When an Ir2ZnB2(101) slab (I4/mmm) (top layer Zn, then B) is calculated with DFT (r2SCAN), the E_vac − E_F is 3.97 eV. When the (001) surface of SrMnSb2 (P4/nmm) (ending in half a plane of Sb over Sr) is calculated with r2SCAN+rVV10, the E_vac − E_F is 4.69 eV.